compound  method  energy barrier for the surface reaction from the adsorbed initial state [eV]
surface reaction NH2NH_ads → NH2_ads + NH_ads over Ru(0001)  RPBE//rev-vdW-DF2  0.57
the reaction SiH3* → SiH2* + H* on Mo(111)  RPBE//rev-vdW-DF2  0.27